{"formula": "monoclinic HfO2", "sg": "P21/c", "case": "interstitial N next to interstitial N, charge -2, on the O site with 3 Hf at 2.04 to 2.14 Å", "xc": "DFT (r2SCAN)", "remark": "such values missed their lab check, which had only other elements", "Hf 4f binding energy shift relative to defect-free bulk in the initial-state approximation (single atom 1.9 Å from the defect centre) [eV]": -0.28, "Hf 4f binding energy shift relative to defect-free bulk in the initial-state approximation (single atom 2.0 Å from the defect centre) [eV]": -0.14, "Hf 4f binding energy shift relative to defect-free bulk in the initial-state approximation (single atom 2.3 Å from the defect centre) [eV]": -0.35, "Hf 4f binding energy shift relative to defect-free bulk in the initial-state approximation (single atom 3.2 Å from the defect centre) [eV]": -0.44, "Hf 4f binding energy shift relative to defect-free bulk in the initial-state approximation (single atom 3.3 Å from the defect centre) [eV]": -0.54}